r2SCAN+rVV10 run on arsenolite (arsenious oxide) (Fd3̄m) finished: net magnetization = 0.0 μB/atom